the gas-phase reaction Se(SiH3)Cl → SeCl + SiH3 was studied in PBE0-D3(BJ), where its r(Se-Si), leaving ligand, reactant geometry equals 2.283 Å, its summed Wiberg-Mayer bond order to the departing ligand equals 0.98, its reciprocal of the compliance constant of the bond that breaks equals 195 N/m, its total Bader charge of the departing ligand in the reactant complex equals 0.64 e and its bond snapping energy (electronic, unrelaxed fragments) equals 309 kJ mol⁻¹.